First-principles data

Crystal & Theory & Remark & log10(k$_1$/s⁻¹), forward step, T = 200 °C & log10(k$_1$/s⁻¹), forward step, T = 300 °C & log10(k$_1$/s⁻¹), forward step, T = 400 °C & log10 of the reverse rate constant in s⁻¹ at 300 °C, per site at unit coverages \\
\hline
Ta(NH$_3$)Br* dissociation to Ta(NH$_2$)Br* + H* over ε-TaN(10$\bar{1}$1) with N termination & harmonic transition-state theory on rev-vdW-DF2 & this method missed its lab check on barriers & 7.7 & 8.5 & 9.0 & -5.1 \\